BaCaBeSb2 in Cmc21 by PBEsol → frequency of the lowest Γ-point optical mode (negative values denote imaginary frequencies) 53.84 cm⁻¹
Sr2Zn2Al in Immm by PET-MAD-S 1.6 (machine-learned potential) → frequency of the lowest Γ-point optical mode (negative values denote imaginary frequencies) 83.66 cm⁻¹
YWN3 in R3c, -1% uniaxial strain along [11-20] by PBEsol → frequency of the lowest Γ-point optical mode (negative values denote imaginary frequencies) 106.9 cm⁻¹, direction-averaged optical dielectric constant 13.18, orientationally averaged refractive index in the long-wavelength limit 3.631
WPd4 in I4/mmm by MACE-MPA-0 (machine-learned potential) → frequency of the lowest Γ-point optical mode (negative values denote imaginary frequencies) 76.70 cm⁻¹